Calculated properties

Crystal	Space group	System	Method	Isotropic shear modulus μ (Hill approximation) [GPa]	Young's modulus E in the Hill approximation [GPa]	Elastic stiffness constant C11 [GPa]	Elastic stiffness constant C12 [GPa]	Elastic stiffness constant C13 [GPa]	Elastic stiffness constant C33 [GPa]	experiment
InP	P63mc, #186	in the InAs lattice	PBE	27.80	64.98	72.63	16.58	8.70	80.88	unstrained InP (F-43m): shear modulus 33 GPa, Young's modulus 89 GPa